DFT results

| Formula | Symmetry | Case | Method | Result |
|---|---|---|---|---|
| ReMn₃B₄ | Pm | - | r2SCAN meta-GGA | ΔEf -0.4 eV/atom |
| PbMgF₆ | R3̄ | - | r²SCAN+rVV10 | magnetization M 0.0 Bohr magnetons per atom |
| zinc blende gallium(III) antimonide | - | - | DFT (PBE) | volume per atom 30 Å³ per atom |
| CaPu₂O₆ | C2/c | - | r2SCAN meta-GGA | magnetization M 0.7 Bohr magnetons per atom |
| cubic cadmium(II) telluride | - | - | HSE06 hybrid DFT | magnetization M 0.0 Bohr magnetons per atom |
| Ce3PbB | Pm-3m | - | DFT (PBE) | D_calc 7.90 g/cm³; energy relative to competing phases 132 meV/atom; cohesive energy 4.70 eV/atom; electronic density of states at the Fermi level N(EF) 2.54 per eV per atom |
| lithium aluminium sulfate | C2 | - | HSE06 hybrid DFT | calculated electronic band gap 7.8 eV |
| lithium metagermanate | Cmc2₁ | ion: Li, by: vacancy, directions: 1 | r²SCAN (on a learned potential's structures, which DFT didn't relax again where its forces were small, with any size correction from that potential's own relaxations) | lithium vacancy migration energy 0.32 eV |
| Na₂FeO₃ | Cmc2₁ | - | r2SCAN meta-GGA | ΔEf -1.6 eV/atom |
| HgBO₂ | P2₁/c | - | r²SCAN+rVV10 | calculated electronic band gap 2.6 eV |
| InSnI3 | Cmcm | - | r2SCAN meta-GGA | magnetization M 0.0 Bohr magnetons per atom |
| CoRuBe6 | P4/mmm | - | r2SCAN meta-GGA | D_calc 5.04 g/cm³; energy relative to competing phases 139 meV/atom; cohesive energy 4.40 eV/atom; electronic density of states at the Fermi level N(EF) 0.34 per eV per atom |